First-principles data

When PbZn4SSe4 (I-4m2) is calculated with evGW0@r2SCAN, the calculated smallest direct gap is 2.195 eV.
When Cd₂Hg₂S₃Se (#6) is calculated with HSE06, the volume is 26.6 Å³/atom.